Q: What does PBEsol on HSE06 geometries give for a Ge dangling bond (backed by two Ge and one O) with added F (charge 0; 0.2 Å into the amorphous HfO2 from the interface; nearest its centre are F at 0.9 Å, Ge at 0.9 Å and O at 2.1 Å) in a stack of HfO2 on (001) germanium (remark: atoms' shifts narrowly missed their lab check; one small model of the interface)?
A: The defect-induced Ge 2p core-level binding-energy shift without final-state effects, for an individual atom 0.9 Å from the defect centre is 0.32 eV, the defect-induced O 1s core-level binding-energy shift without final-state effects, for an individual atom 2.1 Å from the defect centre is 0.02 eV, the defect-induced Ge 2p core-level binding-energy shift without final-state effects, for an individual atom 2.8 Å from the defect centre is 0.08 eV, the defect-induced Ge 2p core-level binding-energy shift without final-state effects, for an individual atom 3.0 Å from the defect centre is 0.09 eV, the defect-induced O 1s core-level binding-energy shift without final-state effects, for an individual atom 3.1 Å from the defect centre is -0.21 eV and the defect-induced O 1s core-level binding-energy shift without final-state effects, for an individual atom 3.3 Å from the defect centre is -0.30 eV.

Task: estimate the PBEsol on HSE06 geometries result for interstitial H (charge -1; 7.8 Å into the Ge from the interface; nearest its centre are H at 0.0 Å, Ge at 1.7 Å and Ge at 2.5 Å) in a stack of GeO2 on Ge(001) (remark: atoms' shifts narrowly missed their lab check; one small model of the interface).
Answer: defect-induced Ge 2p core-level binding-energy shift without final-state effects, for an individual atom 1.7 Å from the defect centre -0.48 eV, average initial-state Ge 2p BE shift due to the defect for 2 atoms 2.5 Å from its center -0.26 eV, defect-induced Ge 2p core-level binding-energy shift without final-state effects, for an individual atom 2.6 Å from the defect centre -0.25 eV, average initial-state Ge 2p BE shift due to the defect for 2 atoms 2.8 Å from its center -0.29 eV, initial-state Ge 2p core-level shift (CLS) in binding energy due to the defect for a single atom at 2.9 Å from its centre (lower in value of 2 inequivalent sites there) -0.30 eV and initial-state ΔBE(Ge 2p) due to the defect (single atom, higher ΔBE of 2 site types 2.9 Å from defect center) -0.17 eV